- BeZnTe2 (space group I-42d): TASK reciprocal of the direction-averaged inverse hole effective mass 0.289 mₑ
- Tl4Ga4Se7Te (space group P3m1, No. 156): rev-vdW-DF2 formation energy from the elements -0.3 eV per atom